According to r²SCAN, an O vacancy with added 2 F near the interface of amorphous HfO2 on amorphous InGa3Zn2O8 (0.7 Å into the amorphous InGa3Zn2O8 from interface 1) (remark: one site in one model; a nearby site is lower; a lower state of another sort isn't counted; a lower structure may be missing; not checked against measurements) has a F binding energy, positive when bound, referenced to 2 separate F_i 5.4 Å into a-InGa$_{3}$Zn$_{2}$O$_{8}$, E$_{F}$ at the VBM of a-InGa$_{3}$Zn$_{2}$O$_{8}$ of -1.10 eV, an interstitial-F binding energy (positive if bound) relative to 2 separate F_i 5.4 Å into amorphous InGa$_{3}$Zn$_{2}$O$_{8}$, Fermi energy at the a-InGa$_{3}$Zn$_{2}$O$_{8}$ gap center of 1.77 eV and a binding energy of 2 F atoms relative to separate interstitials 5.4 Å into amorphous InGa$_{3}$Zn$_{2}$O$_{8}$ (positive if bound), Fermi level at the amorphous InGa$_{3}$Zn$_{2}$O$_{8}$ conduction-band edge of 1.77 eV. According to r²SCAN, an In atom (bonded to 5 O; to 6 O without the defect; 3.65 Å from the defect) at interstitial H (charge -1; as a hydroxyl; nearest metals Zn at 2.6 Å, In at 2.7 Å, In at 2.7 Å, In at 2.8 Å and Zn at 3.0 Å) in amorphous In-Ga-Zn oxide (In:Ga:Zn = 2:1:2) (remark: such values missed their lab check, which had only other elements; a learned potential made the glass; metals trap two of the electrons, and in HSE06 such forms are almost never as stable as charge +1; includes a lasting rearrangement of the glass) has a QCC C_Q for In-115 of 98 MHz and an asymmetry parameter η of the electric field gradient tensor of 0.86. At the optB88-vdW on rev-vdW-DF2 geometries level, an ordered monolayer of the thiol C12H26S (R-SH → RS* + ½ H2, R = dodecyl) on (111) face of bare platinum (4.28 molecules/nm², 2 per cell) (remark: not checked against measurements; noisy by about 0.05 eV) shows a work function of the bare surface of 6.00 eV. At the HSE06 (relaxed in HSE06) + transition-state theory with r2SCAN prefactors level, H interstitial in low-density amorphous InGaZnO$_{4}$ (5.24 g/cm³) (simulation cell of 168 atoms, sample ID 2) (remark: a learned potential made the glass; the activation energy is too high, to judge by measurements) shows an activation energy of diffusion for the defect in the +1 charge state, 100–400 °C of 1.00 eV and a log10 of the pre-exponential factor of the diffusion coefficient in cm²/s, q = +1, from 100 to 400 °C of -2.5.